Simulation summary

Formula; Case; Theory; Remark; Gibbs energy ΔG of the post-reactive complex relative to the reactants at infinite separation (25 °C) [kJ mol⁻¹]
Si-N cleavage reaction in silicon nitride wet etching by aqueous HF2⁻ (model cluster Si(OH)3-NHSiH3); with 2 extra explicit water molecules and 1 M etchant, via an associative route; r2SCAN-D4/SMD//B3LYP-D4; this method missed its lab check; -38.8
the aqueous cleavage of the Si-Si bond of SiF3-SiH2OH (a cluster model of silicon) by OH⁻; 3 further explicit waters, etchant at 1 mol/L, associative path; DLPNO-CCSD(T)/CBS//B3LYP-D4 plus ωB97M-V/SMD solvation; this method missed its lab check; -195.4
the aqueous cleavage of the In-N bond of In(OH)2(H2O)-NHIn(OH)2(H2O) (a cluster model of InN) by HF2⁻; 3 further explicit waters, etchant at 1 mol/L, a path on which the metal first binds the new group; ωB97M-V/C-PCM//B3LYP-D4; "this method missed its lab check; includes the metal's uptake of water; the metal may hold too few waters; forms with a further bridge, which can be much lower, were left out"; -101.1
aqueous etch step in which the Si-O bond of the Ti-silicate cluster SiF3-OTi(OH)3 is acid-hydrolyzed with H3O⁺; with 3 extra explicit water molecules and 1 M etchant, via an associative route; ωB97M-V/C-PCM//B3LYP-D4; "this method missed its lab check; includes the metal's uptake of water; the metal may hold too few waters; forms with a further bridge, which can be much lower, were left out"; 18.0
aqueous cleavage of the Si–O bond of SiF3–OGe(OH)3, a cluster model of the oxide of SiGe, by water assisted by H3PO4; with 3 extra explicit water molecules and 1 M etchant, via an associative route; PBE0-D3(BJ)/SMD//B3LYP-D4; this method missed its lab check; 21.8
the aqueous cleavage of the Si-Si bond of SiH2-SiH2 in the ring SiH2(SiH2)4 (a cluster model of amorphous silicon) by OH⁻; 3 further explicit waters, etchant at 1 mol/L, associative path; ωB97M-V/C-PCM//B3LYP-D4; this method missed its lab check; -82.5
aqueous cleavage of the Si-O bond of SiF3-OAl(OH)3⁻ (a cluster model of a silicate of Al) by acid hydrolysis with H3O⁺; with 3 extra explicit water molecules and 1 M etchant, via an associative route; ωB97M-V/SMD//B3LYP-D4; "this method missed its lab check; includes the metal's uptake of water; the metal may hold too few waters; forms with a further bridge, which can be much lower, were left out"; 7.1
the aqueous cleavage of the Ge-H bond of GeH(GeH3)F-H (a cluster model of germanium) by F⁻; 3 further explicit waters, etchant at 1 mol/L, associative path; LC-ωPBE-D3(BJ)/SMD//B3LYP-D4; this method missed its lab check; 9.9